Simulation summary

HSE06 run on SiO2 on Si(110), Si atom (bonded to 3 Si at 2.35 to 2.42 Å; 3.5 Å from the defect's centre; 6.8 Å into the Si from the other interface) at a Si vacancy (charge -2; 8.6 Å into the Si from the interface) in a stack (remark: one small model of the interface) finished: ground-state IAO charge of Si = -0.15 e